Calculated properties

trigonal BiCl3 (space group #163) was studied in hybrid DFT (HSE06), where its calculated band gap equals 3.04 eV. Within DFT (r2SCAN), hexagonal CdRbF3 (space group #186) is found to have an energy of formation of -2.59 eV/atom. tetragonal ZrAsTe (space group #129) was studied in DFT (r2SCAN), where its resistivity at 300 K of a square wire 8 nm wide in r2SCAN equals 30.6 μΩ cm. Within an independent-particle absorption spectrum (r2SCAN, shifted to HSE06's gap), monoclinic AgYSrS3 (space group #12) is found to have an electronic permittivity by independent particles of 5.78, a long-wave birefringence by independent particles of 0.034, a long-wave refractive index by independent particles of 2.40, a spread of the onset of absorption between polarisations of 0.92 eV and a calculated height of the onset of absorption above the band gap of 0.86 eV. orthorhombic MnNi3O4 (space group #65) was studied in r2SCAN+U, where its calculated least direct gap equals 2.52 eV. Within r2SCAN+rVV10, tetragonal AlLiCl4 (space group #82) is found to have a lowest optical vibration at Γ of 70 cm⁻¹, a highest vibration at Γ, with the longitudinal shift of 525 cm⁻¹ and a mean frequency of the polar vibrations of 166 cm⁻¹. tetragonal OsCaSi (space group #129) was studied in DFT (PBEsol), where its phonon-limited resistivity at 300 K along the best direction equals 32.33 μΩ cm, its ratio of the highest to the lowest resistivity by direction equals 8.05, its phonon-limited resistivity at 77 K by Ziman's formula equals 7.25 μΩ cm, its rise of the phonon-limited resistivity with temperature at 300 K equals 0.37 % per K, its Drude lifetime of the electrons at 300 K equals 16.3 fs and its plasma energy in PBEsol equals 2.57 eV. Within r2SCAN+rVV10, tetragonal Bi4Ba2GeS10 (space group #135) is found to have a static permittivity of 21.5. Ca2PdTiO6 (space group P21/c) was studied in hybrid DFT (HSE06), where its calculated band gap equals 2.37 eV. Within r2SCAN+rVV10, tetragonal PtSrSb (space group #109) is found to have a density of 8.47 g/cm³, an energy above competing phases of -68 meV/atom, a cohesive energy of 4.69 eV/atom and a states at Fermi level of 0.35 per eV per atom. CaPtAl2 (space group Cmcm) was studied in DFT (r2SCAN), where its net moment equals 0.00 μB/atom. Within DFT (r2SCAN), monoclinic TaLiOF4 (space group #5) is found to have a net moment of 0.00 μB/atom. rhombohedral SnPbF4 (space group #166) was studied in DFT (r2SCAN), where its net moment equals 0.00 μB/atom. Within DFT (r2SCAN), Na2Nb2(P2O7)3 (space group P63/m) is found to have an energy of formation of -2.51 eV/atom. cubic ordered Mg0.25Hg0.75 (space group #221) was studied in anisotropic Eliashberg theory in PBEsol, where its superconducting temperature by anisotropic Eliashberg theory equals 2.3 K. rhombohedral Sn2LiAs2 (space group #166) was studied in DFT (r2SCAN), where its phonon-limited resistivity at 300 K along the best direction equals 78.51 μΩ cm, its ratio of the highest to the lowest resistivity by direction equals 1.20, its phonon-limited resistivity at 77 K by Ziman's formula in r2SCAN equals 18.10 μΩ cm, its rise of the phonon-limited resistivity with temperature at 300 K in r2SCAN equals 0.343 % per K, its Drude lifetime of the electrons at 300 K in r2SCAN equals 5.3 fs and its plasma energy in r2SCAN equals 3.32 eV.